Simulation summary

We ran HSE06 on r²SCAN geometries on an O atom (bonded to 2 In and 1 Ga; 2.19 Å from the defect) at an O vacancy (charge 0; the missing O was bonded to 1 In and 2 Ga; nearest metals Ga at 1.7 Å, In at 2.0 Å, Ga at 2.1 Å, Ga at 3.0 Å and Zn at 3.3 Å) in melt-quenched amorphous InGaZnO4 (quench rate 270 K/ps) (remark: such values missed their lab check; a learned potential made the glass) and found that its quadrupole coupling C_Q of ¹⁷O is 4.22 MHz.